tetragonal NaMgAs (001)/tetragonal CuGaS2 (110) interface by r²SCAN+rVV10 with HSE06 band edges => valence band offset of NaMgAs with respect to CuGaS2 1.32 eV, conduction band offset of NaMgAs with respect to CuGaS2 0.892 eV
SrTa2Sb2O9 in Fmm2 by r²SCAN => density 7.12 g/cm³, energy relative to competing phases 33 meV/atom, E_coh 6.01 eV per atom
orthorhombic RbO (001)/orthorhombic CaZrO3 (010), lattice match 2 by r²SCAN+rVV10 => interface separation energy 0.197 J m⁻², shortest nearest-neighbor distance across the interface 3.08 Å, interfacial dipole -0.119 eV
R-3m RbHoS2(10-14) on Fm-3m Rb2Se(110) by r²SCAN+rVV10 with HSE06 band edges (remark: 4f levels left out) => valence band offset of RbHoS2 with respect to Rb2Se -0.411 eV, conduction band offset of RbHoS2 with respect to Rb2Se 0.113 eV
Zn0.625Cd0.375Se0.875Te0.125/MgSe heterojunction, pseudomorphic on InP(001) by HSE06 + spin-orbit coupling => conduction band offset of MgSe with respect to Zn0.625Cd0.375Se0.875Te0.125 0.808 eV, valence band offset of Zn0.625Cd0.375Se0.875Te0.125 with respect to MgSe 1.11 eV, theoretical energy gap of Zn0.625Cd0.375Se0.875Te0.125 1.61 eV, theoretical energy gap of MgSe 3.52 eV
fluorite CaF2 (111)/cubic BP (111)B interface by r²SCAN+rVV10 with HSE06 band edges => valence band offset of CaF2 with respect to BP -4.69 eV, conduction band offset of CaF2 with respect to BP 2.85 eV
tetragonal TiAl3 (101)/tetragonal SnO2 (100), lattice match 2 by r²SCAN+rVV10 => shortest nearest-neighbor distance across the interface 1.76 Å, interfacial dipole -1.60 eV
cubic AcH2 (111)/rhombohedral PdCoO2 (01-15) by r²SCAN+rVV10 => interface separation energy 3.16 J m⁻², shortest nearest-neighbor distance across the interface 1.58 Å, contact potential difference Φ(AcH2) − Φ(PdCoO2) -3.43 eV